Ba2CaSeO6 in Fm-3m, at 300 K
functional: r2SCAN
phononic part of the thermal conductivity: 7.4 W/m·K
κ_L (isotopically pure): 7.5 W/m·K
lattice thermal conductivity at a grain size of 100 nm: 4.8 W/m·K
phonon thermal diffusivity: 3.1 mm²/s
heat capacity at constant volume (C_v): 2.38 MJ/(m³ K)
heat-capacity-weighted anharmonic phonon linewidth as a percentage of frequency: 1.2

hexagonal BaBr2 in P-62m, electrons
functional: HSE06+SOC
Seebeck coefficient at 900 K and a carrier concentration of 1e+18 cm⁻³: -560 μV/K
Seebeck coefficient at 900 K and a carrier concentration of 1e+19 cm⁻³: -363 μV/K
Seebeck coefficient at 900 K and a carrier concentration of 1e+20 cm⁻³: -178 μV/K